At the r2SCAN with HSE06 band edges level, the Vac_B defect in MgSi2B12 (Pnma) (site 4c at 0.35 0.25 0.35, in the growth that favours it most) shows a formation energy at the VBM for charge state +1 of 2.46 eV, a formation energy at the VBM for charge state 0 of 3.37 eV, a formation energy at the VBM for charge state -1 of 4.94 eV, a formation energy at the VBM for charge state -2 of 7.06 eV and a formation energy at the VBM for charge state -3 of 9.89 eV. At the r2SCAN meta-GGA level, Pd and Si on each other's sites in LaPd2Si2 (I4/mmm) (charge: 0) shows a defect formation energy E_form of a closely spaced antisite pair of 1.19 eV. According to r2SCAN with HSE06 band edges, the Be_Ge defect in chalcopyrite BeGeN2 (in equilibrium with the phases into which the crystal would decompose) has a defect formation energy with E_F halfway between the VBM and CBM of 1.90 eV. According to r2SCAN meta-GGA, Nb2FeNi3 (P63/mmc) has a total magnetic moment per atom of 0.68 μB/atom. According to r2SCAN+rVV10, a (011)-oriented MnF5 surface (P21) (top layer F, then F and F) (remark: The electron affinity lies outside the usual range, so it may be wrong) has a mean surface excess energy per unit area of 0.12 J m⁻² and a directionally averaged mean tensile surface stress f of -0.1 N/m. At the r2SCAN with HSE06 band edges level, the Si_i defect in magnesium metasilicate ilmenite (in the growth that favours it most) shows a defect formation energy with E_F halfway between the VBM and CBM of 5.32 eV. According to r2SCAN meta-GGA, the (210) face of yttrium monosilicide (YSi) (Pnma) (top layer Si, then Y) has a surface energy γ of 1.17 J m⁻². At the r2SCAN with HSE06 band edges level, the Sr_Ca defect in Sr2CaO3 (P-3m1) (in the growth that favours it most) shows a formation energy at the VBM for charge state 0 of -0.03 eV. According to r2SCAN meta-GGA, a (011)-oriented HfFe6Ga6 surface (Immm) (top layer half a plane of Fe, then 2 Ga) has an on-site magnetic moment μ of the outermost Fe atoms of 2.92 μ_B. According to HSE06 hybrid DFT, the (H_i–N_i) defect complex in monoclinic hafnium oxide (remark: H_i–N_i can rearrange into a lower defect) has a metastable charge-state transition level (2+/+) referenced to the VBM of 2.37 eV, a metastable charge-state transition level (2+/+) under the CBM of 3.31 eV, a metastable charge-state transition level (+/0) referenced to the VBM of 1.77 eV, a metastable charge-state transition level (+/0) under the CBM of 3.91 eV, a metastable charge-state transition level (0/−) referenced to the VBM of 3.85 eV and a metastable charge-state transition level (0/−) under the CBM of 1.83 eV. At the r2SCAN+rVV10 with HSE06 band edges level, Se vacancy in Mg2Cd2Te3Se (C2) shows a N_unpaired (q = +2) of 0.00, a N_unpaired (q = 0) of 0.00 and a N_unpaired (q = -1) of 1. At the r2SCAN with HSE06 band edges level, the Vac_O defect in rubidium hydrogen sulfate (RbHSO4) (Pc) (site 2a at 0.5 0.19 0.08) (remark: further charges may be stable) shows a N_unpaired (q = +2) of 0.00, a N_unpaired (q = +1) of 1 and a N_unpaired (q = 0) of 0.00.